Within DFT-PBEsol, Ru2CoAl3 (space group P4/mmm) is found to have a formation enthalpy of -0.62 eV/atom. Within DFT-PBEsol, Pt2CuIn (space group Fm-3m) is found to have a mean atomic volume of 15.3 Å³/atom. Within DFT-PBEsol, MgPbHgSnTe4 (space group P2/m) is found to have a density of states N(E) averaged over approximately EF ± 0.2 eV of 0.243 states/eV per atom, a shear modulus (VRH average) of 17.76 GPa, a VRH Young's modulus of 47.56 GPa, a Hill-averaged Poisson ratio of 0.339, a vL (polycrystal) of 3.120 km/s and a polycrystalline transverse sound velocity of 1.540 km/s. ZrNiCdAl (space group P-6m2) (on the lattice of ZrNiAuAl) was studied in DFT-HSE06, where its computed VBM–CBM gap equals 0.00 eV. La2RuCuC (space group P4/mmm) was studied in DFT-PBEsol, where its bulk modulus B0 equals 99 GPa. BeZn5S4Te2 (space group Cm) was studied in DFT-r2SCAN, where its lowest ω_opt(Γ) (< 0 if imaginary) equals 42.75 cm^-1, its average high-frequency dielectric constant equals 6.226 and its static refractive index n(0) averaged over directions equals 2.495. Al2BP3 (space group P3m1) (+3% uniaxial strain along [0001]) was studied in WC, where its computed lowest direct band-gap energy E_dir equals 1.241 eV. Ba2ZrPdO6 (space group Fm-3m) was studied in DFT-PBEsol (remark: doubtful), where its static dielectric constant κ equals 23.7. BeZn3Se4 (space group Pm) (+0.8% biaxial strain in the (010) plane) was studied in DFT-PBEsol, where its lowest ω_opt(Γ) (< 0 if imaginary) equals 55.04 cm^-1, its average high-frequency dielectric constant equals 6.941 and its static refractive index n(0) averaged over directions equals 2.635. In4AlPN4 (space group Imm2) was studied in DFT-PBEsol, where its shear modulus (VRH average) equals 51.43 GPa, its VRH Young's modulus equals 135.4 GPa, its highest phonon frequency at q = 0 for the cell used in the calculation equals 657.1 cm^-1, its ΔH_mix relative to In4AlP5 (Imm2) and In4AlN5 (Imm2) equals 92.90 meV atom⁻¹, its Hill-averaged Poisson ratio equals 0.316 and its empirical Vickers hardness estimate equals 7.766 GPa. MnCoPtNi (space group P-1) was studied in PBEsol+DMFT, where its computed VBM–CBM gap equals 0.00 eV. rhombohedral BaTiO3 (space group R3m) (at 4 GPa) was studied in DFT-HSE06, where its computed VBM–CBM gap equals 3.58 eV. When BaTiO3 (perovskite) is measured, the band gap is 3.2 eV (approximate, undoped). Within DFT (LDA), iron monoboride (space group Cmcm) (under +4.5% shear between [100] and [001]) is found to have a net magnetization of 0.68 Bohr magnetons per atom. When unstrained FeB (FeB type, Pnma) is measured, the saturation moment per atom is 0.56 μB (bulk magnetic measurements). Within DFT-r2SCAN, InAl4N5 (space group I-4m2) is found to have a me* of 0.31 mₑ. Within HSE06+D3, InGaSeTe (space group P3m1) (-1% equibiaxial strain in (0001)) (remark: without LO-TO splitting) is found to have a highest phonon wavenumber at q = 0 (without LO–TO splitting) of 261 cm^-1. Within r²SCANh, Mg2SnSiN4 (space group I-42m) (-4.5% strain along [100], no Poisson relaxation) is found to have a computed lowest direct band-gap energy E_dir of 3.387 eV.